Relaxed structures from a DFT study of interstitial Cu at the In core of the perfect 60° dislocation in InP (F-43m)

They can include metastable forms and reference structures, such as a clean host or a free molecule. Learned potentials proposed many of the starting structures, and made any amorphous part.

The defect in the dipole's cell (CuIn288P288, charge -2, net moment 1 μB), relaxed in r2SCAN:
577
Lattice="19.6787 -20.5315 -0.9592 23.5939 20.5315 0.4259 0 0 16.707" pbc="T T T"
P 25.79 -0.436 -0.288
In 28.117 0.557 -0.326
In 19.051 -2.972 -0.057
P 16.71 -3.882 0.045
P 23.946 -3.827 -0.046
In 26.365 -2.956 -0.025
P 21.713 -7.246 0.13
In 24.121 -6.388 0.101
P 31.577 -3.538 0.103
P 21.516 -17.524 0.207
In 23.971 -16.649 0.203
P 24.135 -14.081 0.225
In 26.581 -13.245 0.233
P 26.641 -10.659 0.198
In 21.773 -9.808 0.204
In 29.076 -9.781 0.225
P 29.089 -7.172 0.15
In 16.902 -6.422 0.211
In 31.514 -6.182 0.204
P 11.422 -0.632 0.242
In 16.776 -16.686 0.265
P 16.937 -14.129 0.335
In 19.33 -13.24 0.262
P 19.374 -10.682 0.262
In 31.609 0.656 0.346
In 14.611 -9.86 0.398
P 14.547 -7.327 0.409
In 34.203 -2.818 0.391
P 12.235 -10.73 0.534
In 12.062 -3.086 0.455
In 9.823 -6.618 0.642
P 42.176 -0.467 0.563
P 34.957 -0.337 0.626
In 37.438 0.426 0.585
P 7.407 -7.328 0.768
P 9.802 -4.128 0.801
P 37.977 2.949 0.762
In 5.356 -2.928 0.93
In 33.395 4.031 0.93
In 35.836 7.279 0.887
P 33.422 6.548 0.998
P 6.046 -0.442 1.138
In 1.339 0.472 1.095
P 31.061 3.124 1.093
In 31.01 10.685 1.111
In 8.575 0.389 1.164
P 9.212 2.906 1.197
In 28.646 7.374 1.212
P 28.606 9.899 1.226
In 11.794 3.617 1.286
P 11.77 6.264 1.263
P 26.297 6.436 1.327
In 14.185 7.223 1.331
P 14.203 9.838 1.266
P 21.481 9.817 1.349
In 16.641 10.683 1.329
In 23.88 10.698 1.316
P 16.724 13.262 1.323
P 23.947 13.256 1.345
In 26.341 14.159 1.302
In 26.443 3.886 1.403
P 19.11 6.393 1.395
In 21.517 7.254 1.387
In 19.169 14.101 1.361
P 19.404 16.66 1.417
P 26.543 16.709 1.391
In 21.859 17.551 1.427
P 14.921 -0.554 1.478
P 16.853 2.959 1.458
P 24.095 2.97 1.502
In 19.263 3.828 1.493
In 17.262 0.407 1.648
P 22.15 -0.458 1.743
In 24.517 0.435 1.749
P 29.356 -0.359 1.835
In 22.666 -2.983 2.016
P 20.281 -3.847 2.051
P 27.694 -3.783 2.095
In 15.499 -3.006 2.115
In 30.139 -2.823 2.141
P 25.374 -7.234 2.2
In 20.482 -6.399 2.212
In 27.797 -6.354 2.223
P 17.928 -17.564 2.339
In 20.342 -16.656 2.298
P 20.516 -14.096 2.343
In 22.932 -13.225 2.313
P 22.987 -10.66 2.293
P 30.275 -10.71 2.325
In 25.409 -9.805 2.279
P 18.103 -7.28 2.299
P 32.726 -7.143 2.313
In 15.771 -13.259 2.433
In 18.174 -9.83 2.355
In 35.199 -6.362 2.441
P 15.794 -10.714 2.473
In 13.355 -6.489 2.511
P 13.221 -3.967 2.52
P 35.396 -3.792 2.472
In 37.909 -2.979 2.548
In 11.036 -9.927 2.638
P 38.61 -0.485 2.638
In 41.039 0.432 2.646
P 11.009 -7.414 2.711
Cu 31.303 0.167 2.842
In 33.815 0.612 2.826
In 6.282 -6.44 2.875
In 8.774 -3.174 2.918
In 36.866 3.863 2.864
P 6.372 -3.903 3
P 34.474 3.098 3.002
P 36.983 6.406 2.959
In 32.23 7.345 3.106
P 2.462 -0.421 3.182
In 4.926 0.47 3.222
P 5.479 3.003 3.249
In 29.942 3.965 3.216
P 32.207 9.867 3.177
P 9.526 -0.731 3.284
In 7.988 3.806 3.28
P 8.102 6.392 3.286
P 29.849 6.505 3.251
In 10.566 7.202 3.338
In 27.44 10.732 3.33
In 13.001 10.769 3.338
In 13.557 0.261 3.441
P 13.135 2.845 3.397
P 15.446 6.376 3.436
In 25.109 7.285 3.42
P 17.857 9.815 3.423
P 25.06 9.838 3.401
In 20.278 10.672 3.436
P 20.36 13.237 3.448
P 27.476 13.272 3.38
In 22.775 14.12 3.441
P 27.629 2.999 3.488
In 15.551 3.788 3.513
P 22.727 6.4 3.481
In 17.87 7.24 3.473
P 23.009 16.676 3.51
In 25.428 17.599 3.489
P 20.511 2.971 3.603
In 22.895 3.843 3.58
P 18.541 -0.453 3.779
In 20.917 0.427 3.802
In 28.038 0.477 3.841
P 25.706 -0.474 3.876
P 23.93 -3.846 4.129
In 19.051 -2.972 4.119
In 26.346 -2.978 4.141
P 16.709 -3.881 4.221
P 21.705 -7.255 4.307
P 29.094 -7.174 4.326
In 24.112 -6.402 4.276
P 31.597 -3.545 4.281
P 21.513 -17.524 4.381
In 16.778 -16.685 4.435
In 23.969 -16.649 4.378
P 24.134 -14.082 4.401
In 19.329 -13.242 4.437
In 26.58 -13.245 4.409
P 19.37 -10.685 4.439
P 26.641 -10.66 4.374
In 21.769 -9.814 4.38
In 29.077 -9.782 4.401
In 16.902 -6.421 4.387
In 31.522 -6.185 4.382
P 11.421 -0.636 4.418
P 16.937 -14.13 4.51
In 14.612 -9.858 4.573
P 14.547 -7.325 4.585
In 12.061 -3.09 4.63
In 34.244 -2.836 4.561
P 12.236 -10.724 4.71
P 42.162 -0.46 4.736
In 37.52 0.419 4.739
In 9.821 -6.624 4.817
P 35.103 -0.4 4.781
P 7.406 -7.339 4.942
P 37.983 2.952 4.934
P 9.801 -4.133 4.977
In 5.356 -2.927 5.106
In 33.415 4.053 5.12
In 35.838 7.286 5.061
P 33.424 6.566 5.182
P 6.048 -0.442 5.315
In 8.577 0.39 5.341
In 1.33 0.473 5.27
P 31.065 3.196 5.319
In 31.01 10.671 5.283
In 31.548 0.686 5.428
P 9.213 2.906 5.373
P 11.77 6.264 5.44
In 28.675 7.316 5.363
P 14.203 9.837 5.441
P 28.616 9.854 5.393
In 11.794 3.617 5.462
P 26.306 6.424 5.501
In 14.185 7.222 5.507
P 21.479 9.817 5.526
In 16.64 10.685 5.503
In 23.877 10.698 5.493
P 16.721 13.266 5.493
P 23.946 13.256 5.522
In 19.166 14.103 5.537
In 26.338 14.163 5.476
P 16.851 2.959 5.635
In 26.459 3.875 5.568
P 19.108 6.393 5.572
In 21.514 7.255 5.563
P 19.402 16.663 5.593
P 26.542 16.712 5.567
In 21.856 17.556 5.603
P 14.92 -0.554 5.654
P 24.106 2.965 5.681
In 19.261 3.827 5.671
In 17.261 0.407 5.824
P 22.153 -0.457 5.932
P 29.318 -0.388 5.944
In 24.524 0.429 5.944
P 20.279 -3.847 6.228
In 22.664 -2.983 6.192
P 27.68 -3.794 6.263
In 15.499 -3.006 6.291
In 30.118 -2.837 6.288
P 25.371 -7.238 6.376
In 20.482 -6.398 6.389
In 27.795 -6.363 6.395
P 17.929 -17.563 6.513
In 20.344 -16.656 6.474
P 20.516 -14.097 6.519
In 22.932 -13.226 6.49
P 22.986 -10.661 6.469
P 30.274 -10.713 6.502
In 18.177 -9.827 6.531
In 25.408 -9.809 6.455
P 18.104 -7.278 6.475
P 32.728 -7.152 6.49
In 15.78 -13.25 6.609
P 15.797 -10.707 6.649
In 35.201 -6.377 6.622
In 13.356 -6.488 6.687
P 13.22 -3.965 6.697
P 35.399 -3.809 6.659
In 37.909 -2.984 6.727
In 11.039 -9.923 6.815
P 38.62 -0.49 6.829
In 41.048 0.433 6.836
P 11.01 -7.411 6.888
In 33.912 0.608 6.862
In 6.282 -6.441 7.047
In 36.889 3.885 7.037
In 8.775 -3.174 7.094
P 36.993 6.423 7.134
P 6.373 -3.904 7.175
P 34.512 3.1 7.175
In 32.238 7.354 7.292
P 2.461 -0.419 7.355
In 4.925 0.471 7.397
P 5.478 3.003 7.424
In 29.938 3.984 7.438
P 32.209 9.874 7.358
P 9.527 -0.731 7.461
In 7.987 3.806 7.456
P 8.101 6.391 7.462
P 29.857 6.518 7.452
In 10.566 7.2 7.515
In 27.442 10.726 7.483
In 13.001 10.762 7.516
P 27.476 13.268 7.547
In 13.558 0.262 7.618
P 13.135 2.846 7.575
P 15.445 6.377 7.613
In 17.87 7.24 7.649
In 25.112 7.279 7.59
P 17.855 9.815 7.598
P 25.062 9.834 7.573
In 20.276 10.673 7.613
P 20.359 13.238 7.623
In 22.774 14.122 7.616
P 27.633 3.011 7.675
In 15.551 3.789 7.691
P 22.728 6.401 7.654
P 23.009 16.678 7.684
In 25.428 17.601 7.666
P 20.512 2.972 7.779
In 22.898 3.844 7.752
P 18.535 -0.454 7.957
In 20.908 0.428 7.981
In 28.136 0.51 7.999
P 25.787 -0.447 8.056
P 23.936 -3.836 8.305
In 19.05 -2.972 8.296
In 26.351 -2.967 8.314
P 16.709 -3.881 8.398
P 31.575 -3.551 8.446
P 21.71 -7.25 8.483
P 29.089 -7.177 8.501
In 24.117 -6.395 8.452
P 21.516 -17.522 8.557
In 16.787 -16.684 8.611
In 23.971 -16.649 8.555
P 24.134 -14.082 8.578
In 19.333 -13.24 8.613
In 26.58 -13.246 8.586
P 19.374 -10.682 8.615
P 26.64 -10.661 8.551
In 21.772 -9.81 8.556
In 29.076 -9.785 8.578
In 16.902 -6.42 8.563
In 31.517 -6.195 8.552
P 11.421 -0.633 8.595
P 16.941 -14.128 8.686
In 14.612 -9.857 8.75
In 34.209 -2.876 8.735
P 14.547 -7.325 8.763
In 12.063 -3.087 8.807
P 12.236 -10.724 8.887
P 42.177 -0.466 8.915
P 35.026 -0.408 8.908
In 37.489 0.428 8.901
In 9.823 -6.619 8.994
P 7.407 -7.329 9.118
P 37.988 2.955 9.109
P 9.803 -4.129 9.154
In 35.838 7.285 9.237
In 5.356 -2.927 9.281
In 33.426 4.029 9.286
In 1.341 0.474 9.449
P 33.428 6.548 9.36
P 6.044 -0.441 9.492
In 8.574 0.39 9.517
P 31.076 3.17 9.542
In 28.65 7.361 9.528
In 31.009 10.684 9.459
P 9.211 2.906 9.55
In 11.793 3.617 9.639
P 11.769 6.264 9.617
P 14.202 9.835 9.62
P 28.608 9.888 9.563
In 26.34 14.16 9.646
P 19.109 6.395 9.749
P 26.302 6.424 9.676
In 14.184 7.221 9.685
In 21.516 7.255 9.738
P 21.48 9.818 9.701
In 16.642 10.678 9.682
In 23.879 10.699 9.665
P 16.725 13.257 9.673
P 23.946 13.257 9.697
In 19.169 14.1 9.715
P 26.543 16.71 9.741
P 14.921 -0.551 9.832
P 16.853 2.961 9.812
In 19.263 3.829 9.847
In 26.455 3.872 9.759
P 19.406 16.659 9.771
In 21.86 17.552 9.781
P 24.102 2.967 9.855
In 17.262 0.409 10.004
P 22.16 -0.455 10.099
In 24.53 0.433 10.096
P 29.331 -0.402 10.15
P 20.282 -3.844 10.405
P 27.682 -3.789 10.44
In 22.667 -2.981 10.369
In 31.478 0.813 10.448
In 15.501 -3.003 10.469
In 30.131 -2.864 10.482
P 22.987 -10.659 10.646
In 25.41 -9.806 10.632
P 25.372 -7.234 10.553
In 20.485 -6.395 10.565
In 27.796 -6.36 10.572
P 17.934 -17.562 10.69
In 20.348 -16.654 10.651
P 20.518 -14.095 10.697
In 22.934 -13.225 10.667
P 30.273 -10.712 10.68
In 18.182 -9.822 10.708
P 18.107 -7.274 10.652
P 32.724 -7.147 10.667
In 15.792 -13.242 10.786
P 15.802 -10.7 10.826
In 35.201 -6.383 10.796
P 35.399 -3.812 10.828
In 13.359 -6.483 10.865
P 13.222 -3.961 10.874
In 37.911 -2.985 10.902
In 11.043 -9.915 10.992
P 38.611 -0.487 10.983
In 41.047 0.435 10.999
P 11.013 -7.404 11.065
In 34.146 0.641 11.074
In 6.283 -6.437 11.225
In 36.925 3.905 11.218
In 8.775 -3.172 11.271
P 37.003 6.439 11.312
P 6.373 -3.9 11.351
P 34.54 3.147 11.366
P 2.459 -0.421 11.538
In 32.242 7.371 11.458
P 32.212 9.89 11.531
P 9.527 -0.729 11.637
In 4.924 0.47 11.577
P 5.477 3.003 11.603
In 7.987 3.805 11.634
In 29.918 4.09 11.605
P 8.101 6.391 11.64
P 29.839 6.599 11.617
In 10.566 7.201 11.693
P 25.06 9.839 11.748
In 27.437 10.74 11.663
In 13 10.764 11.693
P 27.475 13.278 11.724
In 13.558 0.263 11.794
P 13.135 2.847 11.751
P 27.65 3.005 11.847
P 15.446 6.378 11.79
P 22.728 6.4 11.83
In 17.871 7.241 11.827
In 25.11 7.286 11.763
P 17.857 9.816 11.779
In 20.278 10.673 11.79
P 20.36 13.238 11.803
In 22.776 14.121 11.794
In 25.429 17.598 11.842
In 15.551 3.79 11.867
In 22.898 3.843 11.93
P 23.009 16.678 11.864
P 20.513 2.973 11.956
P 18.546 -0.45 12.134
P 25.739 -0.461 12.228
In 20.923 0.43 12.156
In 28.075 0.479 12.207
P 23.935 -3.838 12.483
In 19.054 -2.969 12.474
In 26.351 -2.972 12.497
In 24.117 -6.396 12.63
P 16.712 -3.877 12.576
P 31.579 -3.544 12.638
P 21.512 -17.524 12.737
In 23.968 -16.65 12.733
P 26.64 -10.659 12.729
In 21.773 -9.809 12.734
P 21.71 -7.25 12.66
P 29.089 -7.172 12.68
In 16.906 -6.416 12.741
In 31.517 -6.193 12.735
In 16.8 -16.68 12.792
P 24.134 -14.081 12.756
In 19.336 -13.238 12.792
In 26.58 -13.245 12.764
P 19.374 -10.681 12.792
In 29.076 -9.782 12.756
P 11.421 -0.631 12.772
P 16.945 -14.125 12.864
In 14.618 -9.851 12.927
P 14.551 -7.319 12.94
In 34.22 -2.896 12.913
In 12.063 -3.085 12.984
P 12.242 -10.713 13.064
P 35.138 -0.46 13.111
P 42.151 -0.457 13.097
In 37.568 0.423 13.1
In 9.824 -6.617 13.172
P 7.408 -7.326 13.296
P 9.803 -4.127 13.331
P 38.005 2.957 13.289
In 35.847 7.298 13.416
In 5.357 -2.927 13.459
In 33.404 4.076 13.465
P 33.431 6.587 13.532
In 1.325 0.472 13.627
In 31.011 10.686 13.637
P 6.048 -0.442 13.669
In 8.577 0.39 13.695
In 31.558 0.778 13.747
P 9.213 2.906 13.727
P 31.032 3.286 13.701
In 28.64 7.384 13.718
P 28.605 9.908 13.744
In 11.794 3.618 13.816
P 11.77 6.265 13.794
P 26.299 6.433 13.85
P 14.203 9.838 13.797
In 23.88 10.698 13.844
In 26.341 14.16 13.827
In 26.46 3.883 13.92
P 19.11 6.394 13.925
In 14.185 7.223 13.861
In 21.516 7.255 13.915
P 21.481 9.818 13.878
In 16.641 10.685 13.861
P 16.721 13.266 13.856
P 23.948 13.256 13.874
In 19.167 14.103 13.893
P 26.544 16.71 13.92
P 14.921 -0.552 14.007
P 16.852 2.961 13.988
P 24.109 2.97 14.032
In 19.262 3.829 14.023
P 19.402 16.664 13.95
In 21.857 17.556 13.959
In 17.262 0.409 14.176
P 22.167 -0.452 14.284
P 29.35 -0.353 14.338
In 24.539 0.438 14.295
In 22.67 -2.979 14.548
P 20.285 -3.843 14.582
P 27.688 -3.777 14.62
In 15.501 -3.003 14.645
P 25.376 -7.229 14.731
In 20.486 -6.394 14.743
In 30.126 -2.82 14.666
In 20.345 -16.655 14.833
In 22.933 -13.224 14.845
P 22.988 -10.658 14.824
In 25.411 -9.802 14.81
P 18.107 -7.275 14.829
P 32.724 -7.144 14.847
In 27.799 -6.351 14.753
P 17.93 -17.563 14.877
P 20.517 -14.095 14.876
P 30.274 -10.71 14.857
In 18.18 -9.824 14.886
In 15.785 -13.247 14.964
P 15.8 -10.704 15.004
In 13.36 -6.482 15.042
In 35.198 -6.369 14.983
P 35.389 -3.797 15.029
P 13.222 -3.96 15.052
In 37.905 -2.982 15.082
In 11.046 -9.912 15.17
P 11.014 -7.402 15.243
P 38.599 -0.485 15.215
In 41.035 0.434 15.2
In 34.045 0.645 15.15
In 6.283 -6.438 15.404
In 8.775 -3.172 15.448
In 36.909 3.891 15.39
P 6.373 -3.901 15.529
P 34.518 3.135 15.514
P 36.997 6.427 15.487
In 32.243 7.38 15.643
P 2.461 -0.422 15.709
P 32.215 9.897 15.711
P 9.527 -0.73 15.815
In 4.925 0.47 15.751
P 5.478 3.002 15.779
In 7.987 3.806 15.81
In 29.926 4.125 15.811
P 8.101 6.392 15.816
P 29.836 6.63 15.802
P 13.135 2.846 15.928
In 10.566 7.202 15.869
In 25.11 7.284 15.945
P 25.06 9.838 15.928
In 27.437 10.738 15.852
In 13.001 10.767 15.87
P 27.475 13.277 15.906
In 13.559 0.263 15.971
P 27.645 3.059 16.028
In 15.552 3.79 16.044
P 15.447 6.377 15.967
P 22.727 6.401 16.008
In 17.872 7.24 16.004
P 17.858 9.816 15.954
In 20.279 10.672 15.967
P 20.361 13.237 15.978
In 22.777 14.12 15.97
P 23.01 16.677 16.038
In 25.43 17.597 16.02
P 20.511 2.972 16.13
In 22.896 3.845 16.104
P 18.536 -0.455 16.308
In 20.91 0.429 16.329
